the reaction SiBr3I* → SiBr3* + I* on Si-terminated Mo3Si(110) by rev-vdW-DF2 (remark: this method missed its lab check; DFT didn't follow the whole path) => forward barrier E_a,fwd, referenced to the adsorbed reactant 0.02 eV, transition-state level on the energy profile, with the gas-phase reactant as zero -0.88 eV